Calculated properties

Formula	Space group	System	Theory	Remark	Result
MgZnO2, Pmc2₁ phase, with 12.5% of Mg replaced by Sn (2.6 × 10^21 cm^-3)	-	ordered alloy, periodic array of neutral dopants, at the undoped r2SCAN lattice, no spin-orbit coupling	TASK on r2SCAN geometries	not checked against measurements; the host is distorted throughout the cell	Ē(Sn p, CB) − E_VBM 5.91 eV; bottom of the Sn p level in the conduction band (above the valence band edge) 5.28 eV; upper edge of the Sn p band in the conduction band, relative to the VBM 7.11 eV; electron occupancy of the resonant Sn p level in the conduction band 0.0 %; share on Sn of the Sn p level in the conduction band 32 %
aluminum nitride	-	Mg_Al-Mg_Al, charge -1, spin 1/2, about Cs symmetry, nucleus: N with 4 Al at 1.88 to 1.90 Å, 2.94 Å from the atom with the most spin, mean of 2 alike	r2SCAN on HSE06 geometries	in a test radical the isotropic part was over 25% off the all-electron value	¹⁴N isotropic hyperfine coupling constant 1.77 MHz; axial part b of the ¹⁴N hyperfine interaction (A∥ = a_iso + 2b) 1.73 MHz
α-Al2O3	R-3c	C on Al's site next to F on O's site, charge +1, spin 1/2, about C1 symmetry, nucleus: O with 1 C at 1.39 Å and 3 Al at 1.97 to 2.16 Å, 1.39 Å from the atom with the most spin	HSE06	-	¹⁷O isotropic hyperfine coupling constant -15.4 MHz; ¹⁷O anisotropic hfi parameter (A∥ − a)/2 -14.0 MHz; electric quadrupole interaction constant eQV_zz/h of O-17 -9.13 MHz; asymmetry parameter η 0.24; spin-up minus spin-down electron count in the atom's Voronoi cell 0.069 electrons; integrated s spin density inside the atomic PAW sphere 0.002 electrons
SiO2(101) (α-cristobalite), 4.9 nm⁻² single silanols + 4.9 nm⁻² added HCl	-	one impact of a neutral 50 eV Ar atom, incident along the normal, aimed at a point 0.1 Å from the highest Si atom, on a line that passes 1.42 Å from Cl 2.3 Å above the top and 0.07 Å from H 0.8 Å above the top, slab at 0 K, depths below the host's highest atom, negative above it	r2SCAN molecular dynamics	one trajectory, not a mean	projectile dNN (t = 0.8 fs) 3.70 Å; projectile dNN (t = 5 fs) 3.11 Å; projectile dNN (t = 9.2 fs) 2.56 Å; projectile dNN (t = 13.4 fs) 2.08 Å; projectile dNN (t = 17.7 fs) 1.81 Å; projectile dNN (t = 22.4 fs) 1.87 Å
HCOOH(ads) → HCOO(ads) + H(ads) on Ru(10-15) with 0.6 nm⁻² of preadsorbed para-cymene	-	1.69 nm² cell, cymene: p-cymene	harmonic transition-state theory on rev-vdW-DF2	this method missed its lab check on clean surfaces' barriers; the search may have missed a lower arrangement of the layer	log10(k_rev/s⁻¹) at 300 °C, per site at unit coverages -1.9
amorphous phase of In-Ga-Zn-O with 1:2:1 cation stoichiometry	-	H atom (neighbours Zn at 1.71 Å (which has 3 O), In at 1.97 Å (5 O); nearest O at 2.79 and 2.79 Å) at an O vacancy holding one H (charge +1; as H on metal; the missing O was bonded to 2 In, 1 Ga and 1 Zn; nearest metals Zn at 2.0 Å, In at 2.2 Å, In at 2.3 Å, Ga at 2.5 Å and In at 3.3 Å)	r²SCAN	such values missed their lab check, which had only other elements; a learned potential made the glass	C_Q(²H) 0.041 MHz; electric field gradient asymmetry parameter 0.80
indium gallium zinc oxide	#160	Gd_Ga, ordered model, neutral	HSE06	-	d(Gd–O) for the 3 closest O atoms 2.12 Å; Gd–O bond-stretching force constant (3 nearest O neighbours) 11.6 eV/Å²; separation between gadolinium and its 4th closest neighboring oxygen atom 2.19 Å; k_stretch(Gd–O) for the 4th nearest O 6.7 eV/Å²; separation between gadolinium and its 5th closest neighboring oxygen atom 2.21 Å; k_stretch(Gd–O) for the 5th nearest O 6.5 eV/Å²
(001) silicon with HfO2 over an interlayer of SiO2	-	O vacancy (charge +2; 1.1 Å into the amorphous HfO2 from the SiO2/HfO2 interface nearest the channel's upper face; nearest its centre are O at 2.0 Å, O at 2.2 Å and Hf at 2.3 Å) in a stack	PBEsol on HSE06 geometries	atoms' shifts narrowly missed their lab check; one small model of the interface; includes a wider rearrangement of the stack	initial-state O 1s BE shift due to the defect for the atom with the lower of 2 distinct values 2.9 Å from its center 0.27 eV; initial-state O 1s core-electron binding energy shift (ΔCEBE) induced by the defect on one atom lying 2.9 Å from its centre, the higher in value of 2 classes at that radius 0.45 eV; defect-induced initial-state O 1s binding-energy shift averaged over 2 atoms 3.0 Å from the defect center 0.46 eV; defect-induced initial-state O 1s core-level shift for one atom 3.2 Å from the defect center 0.23 eV; defect-induced initial-state O 1s core-level shift for one atom 3.3 Å from the defect center 0.11 eV; defect-induced initial-state Hf 4f core-level shift for one atom 3.3 Å from the defect center 0.26 eV
monoclinic HfO2	P21/c	Hg on Hf's site, charge -3, spin 1/2, about C1 symmetry, nucleus: O with 3 Hf at 2.06 to 2.12 Å, 2.39 Å from the atom with the most spin	HSE06	this charge is never the stable one	local p-channel spin population (PAW-sphere projection) 0.036 electrons
diffusion of the N self-interstitial along the Σ5 (310)[001] symmetric tilt grain boundary in rock-salt TiN	-	-	r²SCAN	not checked against measurements	activation energy for migration along [001] 2.23 eV; activation energy for migration along [1-30] 2.33 eV; minimum migration barrier over directions, relative to the bulk value 1.60 eV; migration barrier in the easiest direction minus the bulk's, plus the segregation energy -2.54 eV
gallium phosphide	-	P_i, net spin 1 μB at charge 0 and 0 μB at charge -1	DD-r2SCAN	-	transition level ε(0/−) measured from the VBM 1.30 eV; transition level ε(0/−) measured down from the CBM 1.06 eV
wurtzite GaN	P63mc	Ca on Ga's site next to Fe on Ga's site, charge 0, spin 2, about Cs symmetry, nucleus: Ga with 4 N at 1.94 to 1.97 Å, 3.16 Å from the atom with the most spin, mean of 2 alike	PBEsol on HSE06 geometries	the isotropic part lacks core polarization	gallium-69 contact hyperfine constant 11.9 MHz; Ga-69 dipolar hyperfine constant A_dip (A∥ = A_iso + 2A_dip) 1.39 MHz
amorphous phase of In-Ga-Zn-O with 2:1:3 cation stoichiometry	-	O atom (of a hydroxyl; neighbours Zn at 2.00 Å (which has 4 O), Zn at 2.04 Å (4 O), In at 2.46 Å (6 O); H at 0.995 Å; 1.0 Å from the defect) at interstitial H (charge +1; as a hydroxyl; nearest metals Zn at 2.5 Å, Zn at 2.5 Å, Zn at 2.6 Å, In at 2.7 Å and In at 3.2 Å)	HSE06 on r2SCAN geometries	such values missed their lab check; a learned potential made the glass; includes a lasting rearrangement of the glass	¹⁷O quadrupole coupling constant (C_Q) -4.48 MHz; electric field gradient asymmetry parameter 0.20
monolayer WSe2 supported by a polar CuBiP2Se6 monolayer	-	2×2 on 1×1 cells, the polar layer strained to fit, the polar layer's dipole towards WSe2, which lies on its side with the Cu	r2SCAN+rVV10	not checked against measurements	valence-band maximum (VBM) energy of WSe2 aligned to the vacuum beneath the polar layer -5.650 eV; ΔEC (WSe2 − polar layer) 0.355 eV; lowest conduction-band energy of WSe2 referred to the vacuum on the polar-layer side of the heterostructure -3.956 eV
monoclinic gallium oxide	-	Zn_Ga, on the Ga site with 4 O neighbours at a mean 1.84 Å, net spin 1 μB at charge 0 and 0 μB at charge -1, in a metastable form at charge -1	HISS	such barriers missed their lab check, and real ones can be far lower	electron capture barrier Eb (classical, CCD, initial charge state q = 0) 0.82 eV; Marcus barrier for electron capture in charge state 0 0.95 eV
non-crystalline In-Zn oxide of metal composition In:Zn = 1:3	-	O atom (of a hydroxyl; neighbours Zn at 1.91 Å (which has 4 O), In at 2.16 Å (5 O), In at 2.17 Å (6 O); H at 1.073 Å; 1.07 Å from the defect) at interstitial H (charge +1; as a hydroxyl; nearest metals Zn at 2.4 Å, Zn at 2.5 Å, In at 2.6 Å, In at 2.7 Å and In at 2.7 Å)	LAK ΔSCF on r2SCAN geometries	a learned potential made the glass; without the cell's charged background, about 0.2 eV higher per unit of positive charge	core-electron binding energy shift ΔCEBE of O 1s from the O mean in the defect-free film 1.07 eV
hydroxylated wurtzite ZnO(0001), with 5.6 bridging OH per nm²	-	ordered monolayer of the aminosilane C14H16F17NSi (O-H* + R-SiMe2(NMe2) → O-SiMe2R* + HNMe2, R = 1H,1H,2H,2H-perfluorodecyl), 2.77 molecules per nm², 1 per cell	rev-vdW-DF2	the polar slab has an unscreened field	number of gauche dihedrals in the tail chains 0 per cell; average number of molecule–surface bonds 1 per molecule; Si–O adsorption bond length (Si of the molecule, O of the surface) 1.65 Å
HfZrO4	Pc	Si on Hf's site, net spin 0 μB at charge 0 and 1 μB at charge -1, in a metastable form at charge 0	DD-r2SCAN	the host also self-traps holes; such values missed their lab check	vertical photoluminescence energy for hole capture at charge -1 2.98 eV
dissociation of adsorbed CH3CCH into adsorbed CH2CCH and H on the Co/Si-terminated CoSi2(110) surface	-	-	RPBE//rev-vdW-DF2	-	Ea from the adsorbed reactant 1.30 eV; transition-state energy referenced to the vapour-phase reactant -0.40 eV
SiHCl3* scission to SiHCl2* + Cl* on Si-terminated NiSi2 (111) precovered by 8.7 Cl nm⁻²	-	1.15 nm² cell	harmonic transition-state theory on RPBE//rev-vdW-DF2	the barrier may be too high, as the path starts above the reactants' lowest state; the surface itself rearranges; the layer rearranges into a higher form than its reference, and a lower one may exist	log10(sr) at 300 °C, with sr the reactive sticking coefficient without blocking by the layer -44.7
N diffusion into the Sc-terminated ScSi(010) surface	-	axes c < a < b, the most weakly bound atom of an adsorbed layer of 5.2 N atoms/nm² (3 per cell), with the others left on the surface, from its most stable site on the surface to that up to 2.15 Å deep	RPBE on rescaled rev-vdW-DF2 geometries	not checked against measurements; a lower route may have been missed	ZPE-uncorrected overall barrier 0.63 eV
a bilayer of GaSe-type Ga2SeTe (Se-Ga-Ga-Te from the bottom) in AbbA BccB stacking	-	sites lettered from the bottom, anions in capitals	optB86b-vdW	not checked against measurements; sensitive to the choice of valence shells	vertical distance between the nearest atomic planes of adjacent layers 3.279 Å
the gas-phase ion-pair formation e⁻ + AuMe3(PMe3) → AuMe2(PMe3)⁺ + CH3⁻ + e⁻	-	-	CCSD(T)//ωB97X-D3(BJ)	not checked against measurements	thermochemical threshold at 0 K 8.27 eV
m-HfO2 (space group P21/c) with substitutional Gd at 12.5% of cation sites and F at 6.25% of anion sites	-	stress-free, one quasi-random Hf28Gd4O60F4 cell	r2SCAN+rVV10	-	effective coordination number of gadolinium 6.8; mean interatomic distance from Gd to its bonded neighbors 2.278 Å; effective coordination number of hafnium 6.7; mean interatomic distance from Hf to its bonded neighbors 2.129 Å; effective coordination number of oxygen 3.4; mean interatomic distance from O to its bonded neighbors 2.139 Å
amorphous Ga-Zn oxide (Ga:Zn = 1:1)	-	Zn atom (bonded to 4 O at 1.90 to 2.18 Å), defect-free, quenched sample 4	r²SCAN	such values missed their lab check; a learned potential made the glass	⁶⁷Zn NQCC (C_Q) -33.5 MHz; electric field gradient asymmetry parameter 0.40
near-interface V_O–H defect in the o-Hf0.5Zr0.5O2(100)/a-Al2O3 stack	-	0.7 Å into the amorphous Al2O3 from interface 1	HSE06	one site in one model	net spin magnetic moment in charge state +1 0.00 Bohr magnetons; closest-neighbor bond length of the H atom, to Al, charge state +1 1.716 Å; IAO charge on the hydrogen atom (q = +1) -0.26 e
cyclo[C(CH3)N(CH3)SiH2N(CH3)]* → cyclo[C(CH3)N(CH3)SiHN(CH3)]* + H* step on NiSi(010) (mixed Ni/Si termination, axes b < a < c)	-	-	rev-vdW-DF2	-	length of the breaking Si-H bond in the transition state 2.51 Å; magnitude of the imaginary vibrational wavenumber at the saddle point, slab kept rigid 241 cm^-1; net adsorbate charge at the transition state from Bader analysis -1.01 e; zero-point energy correction to the forward activation energy -0.07 eV
commensurately grown Si0.5Ge0.5 on the (001) surface of silicon	-	Ge atom (bonded to 3 Si at 2.40 to 2.66 Å and 1 Ge at 2.44 Å; 3.5 Å from the defect's centre; 0.9 Å into the Si0.5Ge0.5 from the interface) at a Ge vacancy (charge -2; 3.5 Å into the Si0.5Ge0.5 from the interface) in a stack	PBEsol ΔSCF on HSE06 geometries	atoms' shifts narrowly missed their lab check; one small model of the interface	Ge 2p XPS peak shift towards higher binding energy from the mean peak position inside defect-free Si0.5Ge0.5 -0.76 eV; initial-state term of the Ge 2p XPS chemical shift, measured from the mean peak position within the Si0.5Ge0.5 layer of the defect-free model -0.68 eV; Ge 2p final-state shift vs. the average peak position in the interior of the pristine Si0.5Ge0.5 -0.08 eV
Na segregated at the Σ3 (111)[1-10] symmetric tilt grain boundary in fcc Cu	-	one solute atom per 0.66 nm²	GGA-PBEsol	only its sign in r2SCAN was checked against measurements	Rice-Wang change in work of separation per solute atom, solute left in its as-cleaved position (negative if embrittling) -2.05 eV
RhCl adsorbed on Al/Rh-terminated RhAl(110) precovered with 5.9 AlCl per nm²	-	1.01 nm² cell	rev-vdW-DF2	an adsorbed state may be short-lived	shortest interfacial Rh–Al bond, adsorbate Rh to surface Al 2.45 Å; minimum Rh(ads)-Rh(surf) bond distance 2.86 Å; shortest interfacial Cl–Rh bond, adsorbate Cl to surface Rh 2.72 Å; Rh–Cl bond length in the adsorbate 2.30 Å
monoclinic ZrO2	P21/c	Os on Zr's site, charge 0, spin 1, about C1 symmetry, nucleus: Zr with 7 O at 2.04 to 2.31 Å, 3.41 Å from the atom with the most spin	HSE06	not checked against measurements	quadrupole interaction constant eQV_zz/h for zirconium-91 -26.8 MHz; asymmetry parameter η 0.60
zinc blende AlN with P on 4.17% of the anion sites	-	stress-free, Al48P2N46 cell	LDA	not checked against measurements	energy difference from the wurtzite phase, E − E_wurtzite 50.5 meV per formula unit